HSEsol run on BeHgS2 (I-42d) finished: calculated min. direct gap = 2.53 eV, calculated E_g (with SOC) = 2.52 eV, mass density = 6.10 g/cm^3, energy above the lowest-energy combination of other phases = 30 meV per atom
Boltzmann equation in r²SCAN run on O4SnZr (P2/c), temperature: 300, grain: 20 finished: κ_l,avg (300 K, phonon BTE, r2SCAN) = 12.53 W/m-K, worst-direction phonon thermal conductivity k_ph at 300 K (Boltzmann transport, r2SCAN) = 10.31 W/m-K, ratio of largest to smallest principal lattice thermal conductivity at 300 K from the phonon Boltzmann equation at the r²SCAN level = 1.38, average relative linewidth ⟨Γ/ω⟩ at 300 K from the r2SCAN phonon Boltzmann equation = 1.40 %, off-diagonal fraction κ_OD/κ_L at 300 K (BTE, r2SCAN) = 3.00 %, r²SCAN κ_l,avg at T = 300 K and grain size d = 20 nm = 4.88 W/m-K
r²SCAN+D4 run on IrPt (R-3m) finished: formation energy from the elements = 0.03 eV/atom
r2SCAN run on β-lead dioxide (P42/mnm), (100) face finished: surface energy per unit area = 0.95 J m-2
HSE06 run on Ag2HgGeS4 (Pc) finished: calculated energy gap = 1.56 eV
r2SCAN run on Pr2Cd5 (Ibam) finished: formation energy from the elements = -0.34 eV/atom
r2SCAN run on Pd8GeTe2 (R3c) finished: mass density = 10.84 g/cm^3, energy above the lowest-energy combination of other phases = 7 meV per atom, cohesion energy = 4.09 eV/atom, D(E_F) = 0.32 per eV per atom
r²SCAN+U run on O12P3Ti2V (Cmcm) finished: mean atomic volume = 11.1 Å³ per atom
HSE06 run on brownmillerite dicalcium aluminate finished: mean atomic volume = 11.3 Å³ per atom
r2SCAN run on Y5Si3 (P63/mcm) finished: rms Fermi velocity = 2.23 10⁵ m/s, ħω_p,a = 1.62 eV, ω_p (E ∥ b) = 1.62 eV, Drude plasma frequency for E ∥ c = 1.70 eV
r²SCAN+U run on CoLi4O6Te (C2) finished: G-modulus = 56 GPa, elastic modulus = 141 GPa
HSE06 run on As4GeIn2Zn (I-42m) finished: n-type Fermi surface complexity factor N_v*K* from HSE06 = 0.9, effective mass m* of electrons along the axis of smallest mass from the HSE06 hybrid functional = 0.05 mₑ, maximum eigenvalue of the electron effective mass tensor at the HSE06 level = 0.05 mₑ, minimum vertical separation between the two lowest conduction bands near the CBM (HSE06) = 1.27 eV, assured electron Fermi-surface complexity factor N_v*K* at the HSE06 level = 0.9, assured DOS mass m_d* for electrons from HSE06 = 0.04 mₑ